{"formula": "tetragonal AgCoAl", "sg": "I4mm", "case": "neutral missing cobalt atom (v_Co), 27 atoms per supercell, pure elements as reference", "xc": "PBEsol", "defect formation enthalpy ΔH_f [eV]": 0.4}
{"formula": "HfZr7N8", "sg": "C2/m", "case": "C substituting for N (site 3 of 3), 12.5% C", "xc": "LDA", "electronic density of states near the Fermi level (within about 0.4 eV) [states/eV per atom]": 0.300}
{"formula": "ZrCoH3", "sg": "Cmcm", "case": "(100) surface, 3.5 Å film", "xc": "PBE", "vacuum work function [eV]": 3.6}
{"formula": "C11b niobium disilicide(001) slab", "case": "8.2 Å thick layer", "xc": "PBEsol", "surface energy per unit area [J/m²]": 2.0}
{"formula": "orthorhombic HfVSi4(010) slab", "sg": "Amm2", "case": "7.1 Å thick layer", "xc": "MACE-MPA-0 (machine-learned potential)", "surface energy per unit area [J/m²]": 1.8}
{"formula": "CrCl3", "sg": "C2/m", "case": "sheet, 2 layers", "xc": "rev-vdW-DF2", "ionization potential (IP) [eV]": 6.7}
{"formula": "monoclinic LiCo2S2O2", "sg": "Cm", "case": "oxygen-site phosphorus (P_O) (site 2 of 3), 25% P-doped", "xc": "PBEsol", "cell parameter a [Å]": 11.24, "b-axis length [Å]": 6.090, "c-axis lattice parameter [Å]": 6.315, "mean dopant–neighbour distance over the 4 closest atoms [Å]": 2.241, "relative change in mean atomic volume [%]": 8.245}
{"formula": "trigonal HfSeTe", "sg": "P3m1", "case": "neutral missing hafnium atom (v_Hf), 27 atoms per supercell, pure elements as reference", "xc": "r2SCAN+D3(BJ)", "defect formation enthalpy ΔH_f [eV]": 5.3}
{"formula": "rhombohedral cadmium zirconate (CdZrO3)", "sg": "R3c", "case": "zirconium-site niobium (Nb_Zr), 1 out of 6", "xc": "PBE", "remark": "doubtful", "total magnetic moment per cell [Bohr magnetons]": 0.344, "largest local magnetic moment (spin contribution) [Bohr magnetons]": 0.189}
{"formula": "orthorhombic ordered InAs0.5Sb0.5(100) slab", "sg": "Pmn2_1", "case": "4.5 Å thick layer", "xc": "PBE", "ionization potential (IP) [eV]": 5.0}
{"formula": "CoAg", "sg": "P-6m2", "case": "(11-20) surface, 4.1 Å film", "xc": "LDA", "calculated bandgap [eV]": 0.0}
{"formula": "rhombohedral HfZr2Ti2N5", "sg": "R3m", "xc": "PBEsol", "electronic density of states near the Fermi level (within about 0.4 eV) [states/eV per atom]": 0.357}
{"formula": "LaMn2Si2", "sg": "I4/mmm", "case": "(101) surface, 3.8 Å film", "xc": "PBE", "electronic density of states near the Fermi level (within about 0.2 eV) [states/eV per atom]": 0.830, "spin polarisation near the Fermi level [%]": -1.37, "largest local magnetic moment (spin contribution) [Bohr magnetons]": 3.016}
{"formula": "trigonal EuSnN2", "sg": "P3m1", "xc": "PET-OMat-S (machine-learned potential)", "formation energy per atom [eV per atom]": -0.4}
{"formula": "trigonal Sn3Ge5Si4", "sg": "P3m1", "case": "neutral missing tin atom (v_Sn) (next to 3 Ge and 1 Si), periodic cell with 36 atoms", "xc": "r²SCAN", "average outward movement of the atoms coordinating the defect site [Å]": -0.736, "displacement d_max of the most displaced host atom [Å]": 2.582}
{"formula": "Ge2SSe", "sg": "P21/m", "xc": "rVV10", "average distance d_avg from Se to the 3 nearest atoms [Å]": 2.617}
{"formula": "monoclinic ordered Cd0.5Zn0.5Te(010) slab", "sg": "Cm", "case": "4.4 Å thick layer", "xc": "r²SCAN", "E_vac − E_CBM [eV]": 3.0}
{"formula": "HfZrNb2O8", "sg": "Pmm2", "case": "neutral Nb vacancy, 24-atom cell, from the pure elements", "xc": "SevenNet-l3i5 (machine-learned potential)", "defect formation enthalpy ΔH_f [eV]": 2.9}
{"formula": "tetragonal SrAl4", "sg": "I4/mmm", "case": "neutral missing strontium atom (v_Sr), Sr-rich case, periodic cell with 25 atoms", "xc": "LAK", "remark": "doubtful: it includes the strain energy of another functional's geometry", "defect formation enthalpy ΔH_f [eV]": 2.7}
{"formula": "Zr2CS MAX phase", "sg": "P63/mmc", "case": "B substituting for C, 1 in 8", "xc": "PBE", "electronic density of states near the Fermi level (within about 0.4 eV) [states/eV per atom]": 0.216}
{"formula": "monoclinic ordered Cd0.5Mg0.5Cl2", "sg": "C2/m", "case": "2D sheet, 3 monolayers", "xc": "PBE0", "calculated bandgap [eV]": 6.2}
{"formula": "monoclinic KNaAg4S3", "sg": "Cm", "xc": "PBE0", "calculated bandgap [eV]": 1.4}
{"formula": "GeSb2S2Te2", "sg": "R3m", "case": "Cu substituting for Ge, 1 in 4", "xc": "rev-vdW-DF2", "substitution energy E_sub [eV]": 0.9}
{"formula": "monoclinic Sn2Ge4Se3Te3(010) slab", "sg": "Cm", "case": "6.3 Å thick layer", "xc": "rev-vdW-DF2", "ionization potential (IP) [eV]": 4.9}
{"formula": "AlB3N4", "case": "sheet", "xc": "SevenNet-0 (machine-learned potential)", "remark": "doubtful: the cell and its end members may not have kept one structure", "alloy formation energy referenced to the corresponding BN and AlN sheets [meV atom⁻¹]": 248.1}
{"formula": "tetragonal ThGeTe", "sg": "I4/mmm", "case": "tellurium-site chlorine (Cl_Te), 1 out of 10", "xc": "r²SCAN", "substitution energy E_sub [eV]": -0.9}
{"formula": "berndtite (tin(IV) sulfide)", "sg": "P-3m1", "case": "2D sheet, 3 monolayers", "measured": "SnS2 (P-3m1): electron affinity 4.24 eV", "xc": "LDA", "E_vac − E_CBM [eV]": 5.5}
{"formula": "chalcopyrite copper aluminum sulfide(110) slab", "sg": "I-42d", "case": "9.4 Å thick layer", "xc": "PBE", "surface energy per unit area [J/m²]": 0.5}
{"formula": "monoclinic TaNbW2SeS7", "sg": "Pm", "xc": "PET-OMat-S (machine-learned potential)", "remark": "doubtful: it includes the strain energy of another functional's geometry", "formation energy per atom [eV per atom]": -0.9}
{"formula": "tetragonal tungsten silicide", "sg": "I4/mmm", "measured": "formation enthalpy -92 kJ/mol (MoSi2-type, C11b, 298 K)", "xc": "PET-OMAD-S (machine-learned potential)", "formation energy per atom [eV per atom]": -0.4}
{"formula": "trigonal CdHgZnTe3", "sg": "P3m1", "case": "mercury-site gallium (Ga_Hg), -2.4% biaxial strain in the (0001) plane (indexed on the ordered cell), 1 in 4", "xc": "PBEsol", "cell parameter a [Å]": 4.386, "c-axis lattice parameter [Å]": 11.24, "mean dopant–neighbour distance over the 4 closest atoms [Å]": 2.678, "relative change in mean atomic volume [%]": 0.125}
{"formula": "GeSiC2", "sg": "I-42d", "case": "(110) surface, 11.1 Å film, hydrogen-capped", "xc": "PBEsol", "E_vac − E_CBM [eV]": 2.8}